First-principles data

* tetragonal Cs3GaLi2Mo4O16 (I-42d): r2SCAN shifted to the HSE06 gap long-wavelength refractive index 1.82, optical dielectric constant 3.31, refractive index at 589 nm 1.85, optical birefringence (λ → ∞) 0.055, birefringence (λ = 589 nm) 0.060, V-number 35
* orthorhombic CsHgScSe3 (Cmcm): r2SCAN+rVV10 shifted to the HSE06 gap long-wavelength refractive index 2.55, optical dielectric constant 6.51, refractive index at 589 nm 2.86, optical birefringence (λ → ∞) 0.327, birefringence (λ = 589 nm) 0.533, optical absorption edge at 1 μm⁻¹ (direct transitions only) 2.39 eV
* tetragonal EuKNaNbO5 (P4/nmm): r2SCAN shifted to the HSE06 gap long-wavelength refractive index 1.82, optical dielectric constant 3.33, refractive index at 589 nm 1.86, optical birefringence (λ → ∞) 0.027, birefringence (λ = 589 nm) 0.034, V-number 34
* orthorhombic C4H7NO5 (P2_12_12_1): r2SCAN+rVV10 shifted to the HSE06 gap long-wavelength refractive index 1.61, optical dielectric constant 2.60, refractive index at 589 nm 1.63, optical birefringence (λ → ∞) 0.039, birefringence (λ = 589 nm) 0.042, V-number 62
* CuBr2·4H2O (P21/c): r2SCAN+rVV10 shifted to the HSE06 gap long-wavelength refractive index 1.75, optical dielectric constant 3.07, refractive index at 589 nm 1.83, optical birefringence (λ → ∞) 0.216, birefringence (λ = 589 nm) 0.320, V-number 8.0
* orthorhombic CaCuS3Y (Pnma): r2SCAN shifted to the HSE06 gap long-wavelength refractive index 2.42, optical dielectric constant 5.85, refractive index at 589 nm 2.58, optical birefringence (λ → ∞) 0.079, birefringence (λ = 589 nm) 0.124, optical absorption edge at 1 μm⁻¹ (direct transitions only) 2.50 eV
* orthorhombic AgCl4CsCu2 (I222): r2SCAN+rVV10 shifted to the HSE06 gap long-wavelength refractive index 1.78, optical dielectric constant 3.18, refractive index at 589 nm 1.82, optical birefringence (λ → ∞) 0.030, birefringence (λ = 589 nm) 0.031, V-number 30
* rhombohedral IrO6Sc3 (R-3): r2SCAN shifted to the HSE06 gap long-wavelength refractive index 2.14, optical dielectric constant 4.59, refractive index at 589 nm 2.20, optical birefringence (λ → ∞) 0.000, birefringence (λ = 589 nm) 0.003, V-number 28
* monoclinic BaCeCl8Na2 (P2/m): r2SCAN+rVV10 shifted to the HSE06 gap long-wavelength refractive index 1.92, optical dielectric constant 3.68, refractive index at 589 nm 2.26, optical birefringence (λ → ∞) 0.054, birefringence (λ = 589 nm) 0.184, optical absorption edge at 1 μm⁻¹ (direct transitions only) 1.99 eV
* orthorhombic Ag2CrF5 (Immm): r2SCAN+U shifted to the HSE06 gap long-wavelength refractive index 1.68, optical dielectric constant 2.84, refractive index at 589 nm 1.71, optical birefringence (λ → ∞) 0.086, birefringence (λ = 589 nm) 0.097, V-number 39
* monoclinic CaClLiMoO4 (P2_1/m): r2SCAN shifted to the HSE06 gap long-wavelength refractive index 1.76, optical dielectric constant 3.09, refractive index at 589 nm 1.79, optical birefringence (λ → ∞) 0.017, birefringence (λ = 589 nm) 0.018, V-number 34
* K4Bi2O5 (P-1): r2SCAN shifted to the HSE06 gap long-wavelength refractive index 1.89, optical dielectric constant 3.56, refractive index at 589 nm 1.95, optical birefringence (λ → ∞) 0.060, birefringence (λ = 589 nm) 0.073, V-number 17
* tetragonal F8K2NpTl (I-4m2): r2SCAN shifted to the HSE06 gap long-wavelength refractive index 1.72, optical dielectric constant 2.95, refractive index at 589 nm 1.79, optical birefringence (λ → ∞) 0.067, birefringence (λ = 589 nm) 0.403, optical absorption edge at 1 μm⁻¹ (direct transitions only) 1.93 eV
* monoclinic K3LiO6Pd2 (C2/m): r2SCAN shifted to the HSE06 gap long-wavelength refractive index 2.32, optical dielectric constant 5.40, refractive index at 589 nm 2.48, optical birefringence (λ → ∞) 0.298, birefringence (λ = 589 nm) 0.374, V-number 9.8
* Rb2ZnNp2S6 (C2/m): r2SCAN+rVV10 shifted to the HSE06 gap long-wavelength refractive index 2.20, optical dielectric constant 4.84, refractive index at 589 nm 2.35, optical birefringence (λ → ∞) 0.253, birefringence (λ = 589 nm) 0.361, optical absorption edge at 1 μm⁻¹ (direct transitions only) 2.47 eV
* Ra2MnThO6 (Fm-3m): r2SCAN+U shifted to the HSE06 gap long-wavelength refractive index 2.22, optical dielectric constant 4.92, refractive index at 589 nm 2.31, V-number 17, optical absorption edge at 1 μm⁻¹ (direct transitions only) 3.84 eV, calculated absorption onset relative to the band gap 0.08 eV